First-principles data

compound & case & method & remark & thermochemical onset at 0 K [eV] \\
\hline
dissociative attachment process e + SnH2Br2 → Br + SnH2Br⁻ in the gas phase & - & r2SCAN-D4//ωB97X-D3(BJ) & not checked against measurements & 0.76 \\
gas-phase dissociative electron attachment e⁻ + SiF3(Me-amd) → SiF3⁻ + Me-amd & Me-amd: N,N'-dimethylacetamidinato & PBE0-D3(BJ)//ωB97X-D3(BJ) & not checked against measurements & 2.28 \\
gas-phase ion-pair formation e⁻ + HfMe(OMe) → HfMe⁺ + OCH3⁻ + e⁻ & - & B2GP-PLYP-D3(BJ)//ωB97X-D3(BJ) & not checked against measurements & 10.16 \\
e + CClI2 → I + CClI+ + 2e (dissociative ionization, gas phase) & - & r2SCAN-D4//ωB97X-D3(BJ) & not checked against measurements & 10.26 \\
the gas-phase dissociative electron attachment e⁻ + NbFCl3 → NbCl3 + F⁻ & - & r2SCAN-D4//ωB97X-D3(BJ) & not checked against measurements & 2.41 \\
gas-phase dissociative ionization e⁻ + AlF3(OMe2) → AlF2(OMe2) + F⁺ + 2 e⁻ & - & B2GP-PLYP-D3(BJ)//ωB97X-D3(BJ) & not checked against measurements & 24.47 \\
production of NCO⁻ plus ZrCl3 by dissociative attachment of a free electron to vapor-phase ZrCl3(NCO) & - & r2SCAN-D4//ωB97X-D3(BJ) & not checked against measurements & 1.62 \\
gas-phase dissociative ionization e⁻ + BMe(NMe2)2 → BMe(NMe2)⁺ + NMe2 + 2 e⁻ & - & B2GP-PLYP-D3(BJ)//ωB97X-D3(BJ) & not checked against measurements & 10.20 \\
dissociative attachment process e + IF3 → F + IF2⁻ in the gas phase & - & CCSD(T)//ωB97X-D3(BJ) & not checked against measurements & -0.94 \\
the gas-phase dissociative ionization e⁻ + c-C4H7F → C4H7 (SMILES [CH]1CCC1) + F⁺ + 2 e⁻ & parent molecule: fluorocyclobutane & r2SCAN-D4//ωB97X-D3(BJ) & - & 22.30 \\
the gas-phase dissociative electron attachment e⁻ + Si(O)H(OH) → SiO(OH) + H⁻ & - & r2SCAN-D4//ωB97X-D3(BJ) & not checked against measurements & 2.87 \\
electron-impact ion-pair formation of Zr⁺ and O⁻ from gas-phase ZrO & - & ωB97M-V//ωB97X-D3(BJ) & not checked against measurements; unsure, as CCSD(T) disagrees; a ground state's spin is unsure; spin-contaminated; an atom's spin-orbit lowering may be too small & 12.69 \\
gas-phase dissociative electron attachment e⁻ + Rh(thd)(CO) → Rh(CO)⁻ + thd & thd: 2,2,6,6-tetramethyl-3,5-heptanedionato & ωB97M-V//ωB97X-D3(BJ) & not checked against measurements & 2.56 \\
gas-phase dissociative ionization e⁻ + Ru(allyl)Cl(CO)3 → Ru(allyl)(CO)3⁺ + Cl + 2 e⁻ & - & r2SCAN-D4//ωB97X-D3(BJ) & not checked against measurements & 10.34 \\
e + InF3 → F + InF2+ + 2e (dissociative ionization, gas phase) & - & ωB97M-V//ωB97X-D3(BJ) & not checked against measurements & 13.34 \\
the gas-phase dissociative electron attachment e⁻ + IrCl(CO)3 → Ir(CO)3⁻ + Cl & - & CCSD(T)//ωB97X-D3(BJ) & not checked against measurements & 1.41 \\
the gas-phase dissociative ionization e⁻ + CoCp(CO) → Co(CO)⁺ + Cp + 2 e⁻ & - & PBE0-D3(BJ)//ωB97X-D3(BJ) & not checked against measurements & 10.63 \\
gas-phase dissociative ionization e⁻ + AlH2(hmds) → AlH2 + hmds⁺ (rearranged) + 2 e⁻ & hmds: bis(trimethylsilyl)amido & r2SCAN-D4//ωB97X-D3(BJ) & not checked against measurements & 10.26 \\
dissociative electron capture by As(NH2) in the gas phase to form As⁻ and NH2 & - & CCSD(T)//ωB97X-D3(BJ) & not checked against measurements; a ground state's spin is unsure & 1.78 \\
gas-phase dissociative electron attachment e⁻ + Si(NMe2)3(OMe) → Si(NMe2)3 + OCH3⁻ & - & ωB97M-V//ωB97X-D3(BJ) & not checked against measurements & 3.77 \\
gas-phase dissociative ionization e⁻ + Rh(Me-amd)(CO) → Rh(CO) + Me-amd⁺ (rearranged) + 2 e⁻ & Me-amd: N,N'-dimethylacetamidinato & PBE0-D3(BJ)//ωB97X-D3(BJ) & not checked against measurements & 11.30 \\
gas-phase electron-impact dissociative ionization CuCl(PH3) + e⁻ → Cl⁺ + Cu(PH3) + 2e⁻ & - & CCSD(T)//ωB97X-D3(BJ) & not checked against measurements & 18.01 \\
production of PF3⁻ plus IrH(PF3)2 by dissociative attachment of a free electron to vapor-phase IrH(PF3)3 & - & ωB97M-V//ωB97X-D3(BJ) & not checked against measurements & 2.52 \\
dipolar dissociation (DD) channel e⁻ + La(SiH3)Cl2 → Cl⁻ + [La(SiH3)Cl]⁺ + e⁻ (gas phase) & - & B2GP-PLYP-D3(BJ)//ωB97X-D3(BJ) & not checked against measurements & 7.48 \\
gas-phase dissociative ionization e⁻ + SiH2(NMe3) → SiH(NMe3)⁺ + H + 2 e⁻ & - & ωB97M-V//ωB97X-D3(BJ) & not checked against measurements & 9.16 \\
dissociative attachment process e + AlF2I → F + AlFI⁻ in the gas phase & - & r2SCAN-D4//ωB97X-D3(BJ) & not checked against measurements & 4.21 \\
gas-phase dissociative ionization e⁻ + GaCpMe → GaCp⁺ + CH3 + 2 e⁻ & - & CCSD(T)//ωB97X-D3(BJ) & not checked against measurements & 8.50 \\
gas-phase ion-pair formation e⁻ + Zr(vinyl)(OMe)3 → Zr(OMe)3⁺ + C2H3⁻ + e⁻ & - & ωB97M-V//ωB97X-D3(BJ) & not checked against measurements & 8.62 \\
electron-attachment-induced dissociation of gaseous HfF4(py) into HfF3(py) and a free F⁻ ion & py: pyridine & ωB97M-V//ωB97X-D3(BJ) & not checked against measurements & 3.33 \\
the gas-phase dissociative ionization e⁻ + GeMe2Cl2 → GeMe2Cl + Cl⁺ + 2 e⁻ & - & PBE0-D3(BJ)//ωB97X-D3(BJ) & not checked against measurements & 17.20 \\
production of SiH3⁻ plus AlCl2 by dissociative attachment of a free electron to vapor-phase Al(SiH3)Cl2 & - & ωB97M-V//ωB97X-D3(BJ) & not checked against measurements & 1.62 \\
gas-phase dissociative ionization e⁻ + Mo(O)Me → MoO + CH3⁺ + 2 e⁻ & - & ωB97M-V//ωB97X-D3(BJ) & not checked against measurements & 12.62 \\